Task: estimate the PBE result for MgZn2S2Se (I-4m2).
Answer: lowest optical phonon at the zone centre (negative if imaginary) 65.04 cm⁻¹

Q: What does SevenNet-l3i5+D3(BJ) (machine-learned potential) give for In6Se5S (Cm)?
A: The lowest optical phonon at the zone centre (negative if imaginary) is 31.19 cm⁻¹.

Q: What does PBE give for FeCo4 (I4/mmm)?
A: The lowest optical phonon at the zone centre (negative if imaginary) is 111.6 cm⁻¹.

Task: estimate the MEAM (force field) result for Fe2Mn (Cmmm).
Answer: lowest optical phonon at the zone centre (negative if imaginary) 60.41 cm⁻¹

Q: What does PET-OMat-S (machine-learned potential) give for RuCoNa2O4 (C2/m)?
A: The lowest optical phonon at the zone centre (negative if imaginary) is 143.0 cm⁻¹.

Task: estimate the PBE result for TiZrGe2Si2 (F222).
Answer: lowest optical phonon at the zone centre (negative if imaginary) 107.6 cm⁻¹

Task: estimate the MACE-MPA-0 (machine-learned potential) result for SnPb2S2Se (P3m1).
Answer: lowest optical phonon at the zone centre (negative if imaginary) 25.96 cm⁻¹

Task: estimate the PBEsol result for ordered LiCl0.75Br0.25 (R-3m).
Answer: lowest optical phonon at the zone centre (negative if imaginary) 69.98 cm⁻¹

Task: estimate the LDA result for BiSnSbTe4 (R3m).
Answer: lowest optical phonon at the zone centre (negative if imaginary) 35.52 cm⁻¹

Task: estimate the PBEsol result for ZnMgHF3 (Cmcm).
Answer: lowest optical phonon at the zone centre (negative if imaginary) 83.61 cm⁻¹, mean electronic relative permittivity 2.609 and long-wavelength refractive index (mean over directions) 1.615

Q: What does PET-OMAD-S (machine-learned potential) give for CuAuHf4 (C2/m)?
A: The lowest optical phonon at the zone centre (negative if imaginary) is 23.70 cm⁻¹.

Q: What does PBE give for Ti2HfN3 (P-3m1)?
A: The lowest optical phonon at the zone centre (negative if imaginary) is 138.6 cm⁻¹.